First-principles data

| formula | case | method | remark | result |
|---|---|---|---|---|
| fluorinated monoclinic ZrO2(001), with 7.5 bridging F per nm² | C atom (in C3H9Si; bonded to 3 H and Si; C-Si 1.86 Å; one of 2 alike) of reacted SiMe3Cl (split into C3H9Si (on O) and Cl (on Zr)), coverage 0.93 per nm² | HSE06 ΔSCF on r2SCAN+rVV10 geometries | not checked against measurements; other products may be lower | C 1s photoelectron line shift in binding energy, with C coordinated to 3 H and one Si in TMCS vapor set to zero -0.95 eV |
| fluorinated monoclinic HfO2(-111), with 18.3 F per nm² | C atom (bonded to 3 H and N; one of 8 alike) of intact adsorbed Hf(NMe2)4, coverage 0.76 per nm² | HSE06 ΔSCF on r2SCAN+rVV10 geometries | not checked against measurements; the surface is metastable, as it has a lower form; a bond of the surface opens | carbon 1s core-electron binding-energy shift relative to C bonded to 3 H and N in gaseous Hf(NMe2)4, averaged over 8 such atoms 1.46 eV |
| clean W(110) surface | C atom (bonded to 2 H and 2 C; C-C 1.51 to 1.52 Å) of intact adsorbed BuSH, surface concentration Γ = 0.88 nm⁻² | r2SCAN ΔSCF on r2SCAN+rVV10 geometries | not checked against measurements; at best metastable, as a reacted form is lower | core-level C 1s binding-energy shift (relative to C bonded to 2 H and 2 C in gaseous BuSH, 1.52 and 1.53 Å from its heavy neighbours, after adding the adsorbate-free surface's work function) -0.82 eV; initial-state part of the C 1s shift (relative to C bonded to 2 H and 2 C in gaseous BuSH, 1.52 and 1.53 Å from its heavy neighbours, after adding the adsorbate-free surface's work function) 1.26 eV; final-state (screening) part of the C 1s shift (relative to C bonded to 2 H and 2 C in gaseous BuSH, 1.52 and 1.53 Å from its heavy neighbours, after adding the adsorbate-free surface's work function) -2.08 eV |
| a-InGaZnO4 (6.9 OH/nm²) | C atom (bonded to 2 H, N and C; C-N 1.50 Å, C-C 1.52 Å; one of 2 alike) of intact adsorbed SiH2(NEt2)2, surface concentration Γ = 0.43 nm⁻² | PBEsol ΔSCF on r2SCAN+rVV10 geometries | not checked against measurements; one small patch, and a learned potential made the glass; the surface is metastable, as it has a lower form; at best metastable, as a reacted form is lower; a bond of the surface opens | shift in C 1s binding energy relative to C bonded to 2 H, N and C in gas-phase SiH2(NEt2)2 (BDEAS) -0.88 eV |